compound, space group, case, functional, remark, surface energy [J/m²]
Na2PS3, C2/m, "(110) surface, 11.1 Å film", PET-MAD-S 1.6 (machine-learned potential), -, 0.21
Si3CGe2, No. 44, "(100) surface, 3.6 Å film", DFT (PBEsol), -, 0.93
Pb2SSe, No. 166, "(11-20) surface, 8.6 Å film", DFT (PBE), -, 0.23
Sc2InN3, No. 164, "(10-10) surface, 11.2 Å film", DFT (PBE), doubtful: it includes the strain energy of another functional's geometry, 2.84